L12 TiAl3 (Pm-3m), V substituting for Ti, 1 in 8 by r2SCAN+SOC -> density of states within about 0.4 eV of the Fermi level 0.542 states/eV per atom